Simulation summary

| compound | symmetry | case | functional | remark | top zone-centre optical mode [1/cm] |
|---|---|---|---|---|---|
| Al$_3$BN$_4$ | P$\bar{4}$3m, cubic | at 1.5 gigapascals | r²SCAN+D4 | without LO-TO splitting | 796 |
| Ti$_5$In | P$\bar{6}$2m, hexagonal | +1% isotropic strain within the (0001) plane | SevenNet-l3i5 (machine-learned potential) | without LO-TO splitting | 195 |
| Li$_7$O$_2$Cl$_3$ | I4/mmm, tetragonal | at 3 gigapascals | r2SCAN | without LO-TO splitting | 643 |
| MgAu$_2$Al | P4/mmm, tetragonal | - | PBEsol | without LO-TO splitting | 269 |
| Ga$_5$As$_4$Sb | I$\bar{4}$m2, tetragonal | - | HSE06 | without LO-TO splitting | 275 |
| PtPdPb | C2/m, monoclinic | - | r2SCAN | without LO-TO splitting | 147 |
| CdZn$_2$Te$_3$ | Cc, monoclinic | +1.5% isotropic strain within the (001) plane | r2SCAN | without LO-TO splitting | 171 |
| SrPtGe3 | I4mm | +1.2% uniaxial strain along [001] | r2SCAN | without LO-TO splitting | 226 |